First-principles data

1. FeBe in P6₃/mmc: PBE largest atomic magnetic moment 2.00 μB, net magnetization 0.99 T, absolute spin polarisation at the Fermi level 1 %, energy change from FM to the most stable non-FM ordering 13 meV per magnetic atom
2. Ba₂Co₂O₅ in I4/mmm: r²SCAN largest atomic magnetic moment 2.38 μB, net magnetization 0.00 T, absolute spin polarisation at the Fermi level 0.0 %, energy change from FM to the most stable non-FM ordering -111 meV per magnetic atom
3. CoU₂O₆ in P321: HSE06 largest atomic magnetic moment 2.63 μB, net magnetization 0.10 T, energy change from FM to the most stable non-FM ordering -3 meV per magnetic atom
4. Tl₂CoBr₄ in P2₁/m: r²SCAN+rVV10 largest atomic magnetic moment 2.46 μB, net magnetization 0.00 T, energy change from FM to the most stable non-FM ordering -3 meV per magnetic atom